Computed values

PBE predicts that rhombohedral ordered AgTa<sub>0.5</sub>Nb<sub>0.5</sub>O<sub>3</sub> in R3, #146 has a hole mass (harmonic mean over directions) of 1.749 m_e.

PBEsol gives L10 NiCu in P4/mmm (-1.6% biaxial strain in the (001) plane) a lattice constant a of 2.427 Å, a lattice constant c of 3.623 Å, a density of 9.510 g/cm³, a mean distance to the nearest neighbour of 2.427 Å, a shortest distance from Ni to its first shell of neighbours of 2.427 Å and a longest distance from Ni to its first shell of neighbours of 2.495 Å.

r2SCAN predicts that trigonal Li<sub>2</sub>O<sub>8</sub>V<sub>3</sub>Zn in P31c, #159 has a largest spin moment on one atom of 1.010 μB.

AM05 gives a 2D sheet of ordered Ta<sub>0.5</sub>Nb<sub>0.5</sub>SSe (isotropic in-plane strain of +0.8%) a theoretical band gap of 0.00 eV.

PBE gives monoclinic N<sub>3</sub>Sc<sub>2</sub>Y in C2/m, #12 (biaxially strained by +1% in the (100) plane) a lattice constant a of 17.03 Å, a lattice constant b of 3.321 Å, a lattice constant c of 5.754 Å, a density of 4.788 g/cm³, a mean distance to the nearest neighbour of 2.303 Å and a shortest distance from Sc to its first shell of neighbours of 2.286 Å.

PBE gives α-LiAlO2 in R-3m (at 12 GPa) a mean electron effective mass of 0.55 m_e.

PET-MAD-S 1.6 (machine-learned potential) predicts that gallium antimonide (GaSb) (ε_[110] = +1.5%, uniaxial) has an energy relative to the unstrained cell of 1.374 meV/atom and a uniaxial stress, positive in tension of 1.075 GPa.

MACE-MPA-0 (machine-learned potential) gives VTiSi in F-43m (remark: without LO-TO splitting) a highest zone-center phonon frequency of 366 cm-1.

PBE gives orthorhombic Mo<sub>2</sub>NbS<sub>8</sub>W in Pmm2, #25 (remark: doubtful: it includes the strain energy of another functional's geometry) a formation energy of -0.89 eV/atom.

vdW-DF2 predicts that orthorhombic ordered Mg<sub>0.75</sub>Hg<sub>0.25</sub>S<sub>0.25</sub>Te<sub>0.75</sub> in Pmm2, #25 has a hole mass (harmonic mean over directions) of 0.343 m_e.

HSE06 predicts that a sheet of PtAsF has a theoretical band gap of 2.76 eV.

SevenNet-0 (machine-learned potential) predicts that W4MoN5 in P-6m2 (+2% biaxial strain in the (0001) plane, other dimensions held) has an energy relative to the unstrained cell of 21.64 meV/atom and a mean in-plane stress, positive in tension of 15.86 GPa.